{"compound": "BeZnGe2As4", "space_group": "I-42m", "method": "r2SCAN", "computed highest occupied to lowest unoccupied eigenvalue gap [eV]": 0.094}
{"compound": "ZrS3", "space_group": "P21/m", "system": "point defect Cu(S) (site 1 of 3), sublattice concentration 1/24", "method": "HSE06+D3(BJ)", "computed highest occupied to lowest unoccupied eigenvalue gap [eV]": 0.000, "largest local magnetic moment (spin contribution) [Bohr magnetons]": 0.078}
{"compound": "α-CuInSe2", "method": "r²SCAN+D4", "computed highest occupied to lowest unoccupied eigenvalue gap [eV]": 0.064}
{"compound": "ScCuHfS4", "space_group": "Imma", "method": "r2SCAN", "computed highest occupied to lowest unoccupied eigenvalue gap [eV]": 0.181}
{"compound": "SrLa2SnO6", "space_group": "R3", "system": "Ce substituting for La (site 2 of 2), 1 in 8", "method": "HSE06", "computed highest occupied to lowest unoccupied eigenvalue gap [eV]": 2.653, "net μ_spin per cell [Bohr magnetons]": 1, "largest local magnetic moment (spin contribution) [Bohr magnetons]": 0.976}
{"compound": "ZrTi2O6", "space_group": "C2", "system": "point defect V(O) (q = 0) (site 2 of 3), 36-atom supercell", "method": "GW (G0W0 from r²SCAN)", "computed highest occupied to lowest unoccupied eigenvalue gap [eV]": 3.625}
{"compound": "Ge2VF8", "space_group": "C2/m", "system": "point defect Vac(F) (q = 0) (next to 1 Ge), 33-atom supercell", "method": "HSE06+D3(BJ)", "computed highest occupied to lowest unoccupied eigenvalue gap [eV]": 0.268, "net μ_spin per cell [Bohr magnetons]": 4, "largest local magnetic moment (spin contribution) [Bohr magnetons]": 1.535}
{"compound": "CsPdCl3", "space_group": "Ibam", "system": "point defect Au(Pd), sublattice concentration 1/8", "method": "HSE06", "computed highest occupied to lowest unoccupied eigenvalue gap [eV]": 1.794, "net μ_spin per cell [Bohr magnetons]": 1, "largest local magnetic moment (spin contribution) [Bohr magnetons]": 0.442}
{"compound": "YCu3Se3", "space_group": "R-3", "system": "Mg substituting for Cu, 1 in 12", "method": "DD-r²SCANH", "computed highest occupied to lowest unoccupied eigenvalue gap [eV]": 0.000}
{"compound": "TiPtS3Se", "space_group": "P3m1", "system": "point defect Sb(S) (site 3 of 3), sublattice concentration 1/12", "method": "r²SCAN+D3(BJ)-ATM", "computed highest occupied to lowest unoccupied eigenvalue gap [eV]": 0.000}
{"compound": "chalcopyrite CdSnAs2", "system": "point defect Ga(Cd), sublattice concentration 1/8", "method": "rev-vdW-DF2", "computed highest occupied to lowest unoccupied eigenvalue gap [eV]": 0.000}
{"compound": "Cu2HgSnS4", "space_group": "I-42m", "system": "Co substituting for Hg, 1 in 4", "method": "r2SCAN", "computed highest occupied to lowest unoccupied eigenvalue gap [eV]": 0.101}
{"compound": "stannite Cu2HgSiTe4", "system": "point defect Bi(Cu), sublattice concentration 1/8", "method": "PBEsol", "computed highest occupied to lowest unoccupied eigenvalue gap [eV]": 0.000}
{"compound": "InGa2AlSb4", "space_group": "I-4", "system": "point defect Sb(Al) (q = 0), 32-atom supercell", "method": "PBEsol", "computed highest occupied to lowest unoccupied eigenvalue gap [eV]": 0.000}
{"compound": "LiFeO3", "space_group": "R-3", "system": "point defect Li(Fe) (q = 0), 40-atom supercell", "method": "HSE12s", "computed highest occupied to lowest unoccupied eigenvalue gap [eV]": 0.705, "net μ_spin per cell [Bohr magnetons]": 3, "largest local magnetic moment (spin contribution) [Bohr magnetons]": 3.221}
{"compound": "InGaSe2", "space_group": "P-6m2", "system": "neutral In vacancy (next to 1 In and 3 Se), 48-atom cell", "method": "HSE06+D3(BJ)", "computed highest occupied to lowest unoccupied eigenvalue gap [eV]": 0.000}
{"compound": "TiMnO4", "space_group": "P21/c", "system": "point defect V(O) (q = 0) (next to 2 Mn and 1 Ti), 36-atom supercell", "method": "PBEsol", "computed highest occupied to lowest unoccupied eigenvalue gap [eV]": 0.000}
{"compound": "In3SbTe6", "space_group": "P21/m", "system": "Sn substituting for Sb, 1 in 4", "method": "r²SCAN+D3(BJ)", "computed highest occupied to lowest unoccupied eigenvalue gap [eV]": 0.000}
{"compound": "HfSiC2", "space_group": "P63mc", "system": "point defect Al(Si) (site 1 of 2), with 8.33% aluminum", "method": "DD-r²SCANH", "computed highest occupied to lowest unoccupied eigenvalue gap [eV]": 0.000}
{"compound": "MoCoGa", "space_group": "F-43m", "method": "PBEsol", "computed highest occupied to lowest unoccupied eigenvalue gap [eV]": 0.000}
{"compound": "ordered Hg0.6Zn0.4Se", "space_group": "Cm", "system": "point defect Cd(Hg) (site 2 of 3), sublattice concentration 1/9", "method": "MS-B86bl", "computed highest occupied to lowest unoccupied eigenvalue gap [eV]": 0.000}
{"compound": "Ta4Nb11MoAs2P14", "space_group": "Imm2", "method": "PBEsol", "computed highest occupied to lowest unoccupied eigenvalue gap [eV]": 0.000}
{"compound": "CdHg2Zn2Se5", "space_group": "F222", "system": "point defect Sb(Se) (next to 2 Hg and 2 Zn), sublattice concentration 1/15", "method": "PBEsol", "computed highest occupied to lowest unoccupied eigenvalue gap [eV]": 0.000}
{"compound": "Ga6P2AsSb3", "space_group": "P3m1", "system": "neutral Sb-on-P antisite (site 1 of 2), 36-atom cell", "method": "r2SCAN", "computed highest occupied to lowest unoccupied eigenvalue gap [eV]": 0.000}
{"compound": "ordered In0.125Ga0.875As", "space_group": "Pm", "system": "point defect V(As) (q = 0) (site 8 of 8), 32-atom supercell", "method": "HSE06", "computed highest occupied to lowest unoccupied eigenvalue gap [eV]": 0.000}
{"compound": "Ge8SSe2Te5", "space_group": "P1", "system": "point defect Bi(Te) (site 1 of 5), sublattice concentration 1/10", "method": "HSE06", "computed highest occupied to lowest unoccupied eigenvalue gap [eV]": 0.000}
{"compound": "Cd2Zn2S3Te", "space_group": "P3m1", "system": "point defect P(Te) (next to 1 Cd and 3 Zn), sublattice concentration 1/6", "method": "PBEsol", "computed highest occupied to lowest unoccupied eigenvalue gap [eV]": 0.000}
{"compound": "ordered In0.75Al0.25Sb", "space_group": "Amm2", "method": "PBEsol", "computed highest occupied to lowest unoccupied eigenvalue gap [eV]": 0.019}
{"compound": "Mg3Nb6O11", "space_group": "P-3m1", "system": "Cu substituting for Mg (4-fold site), 1 in 6", "method": "PBEsol", "computed highest occupied to lowest unoccupied eigenvalue gap [eV]": 0.000}
{"compound": "8H-SiC", "space_group": "P63mc", "system": "point defect In(Si) (site 3 of 4), with 12.5% indium", "method": "vdW-DF-cx", "computed highest occupied to lowest unoccupied eigenvalue gap [eV]": 0.000}
{"compound": "In4GaAl3Sb8", "space_group": "R3m", "system": "point defect Si(In) (site 1 of 2), sublattice concentration 1/8", "method": "GAM", "computed highest occupied to lowest unoccupied eigenvalue gap [eV]": 0.000}
{"compound": "Sn3SeTe2", "space_group": "P-3m1", "system": "point defect S(Se), sublattice concentration 1/4", "method": "TPSS", "remark": "doubtful: the cells may differ in a second way, such as a distortion that only some of them made, so their differences needn't come from the stated change", "computed highest occupied to lowest unoccupied eigenvalue gap [eV]": 0.178}